Ti3Nb2Al2C3 (R-3m), neutral C interstitial, 40-atom cell | r2SCAN meta-GGA | DOS within ~0.4 eV of EF: 0.363 states/eV per atom
orthorhombic Hf₂TiMoN₂ (010) surface (Amm2, #38), film 11.2 angstroms in thickness | r2SCAN meta-GGA | mean distance to the closest neighbouring atom: 2.120 Å | film thickness (nucleus to nucleus): 10.23 Å | shortest interatomic distance: 2.049 Å
tetragonal V₅Al₃ (100) surface (I4/mmm, #139), film 7.3 angstroms in thickness | HSE06 hybrid DFT (remark: doubtful: it includes the strain energy of another functional's geometry) | E_surf: 2.19 J/m^2
monoclinic ordered WGe₀.₅Si₁.₅ (P2₁/m, #11), neutral Vac_Ge, 24-atom host supercell, chemical potentials taken from the elemental phases | r2SCAN+SOC (remark: doubtful: it includes the strain energy of another functional's geometry) | formation energy E_f: 1.80 eV
tetragonal Cr₂B, Cl_B, with 25% chlorine | PBEsol+U | DOS within ~0.4 eV of EF: 0.866 states/eV per atom
rhombohedral In₂S₂Se (R3̄m, #166), 2D slab, thickness of 2 layers | r2SCAN+D4 (remark: doubtful: the cells may differ in a second way, such as a distortion that only some of them made, so their differences needn't come from the stated change) | computed band gap Eg: 1.23 eV
monoclinic PbMn₂I₆ (C2/m, #12) | r2SCAN+rVV10 | largest local spin magnetic moment μ_spin: 4.646 μ_B
monoclinic Pt₂Ni₅Al₇ (P2/m, #10) | r2SCAN meta-GGA | mean atomic volume: 12.5 A^3/atom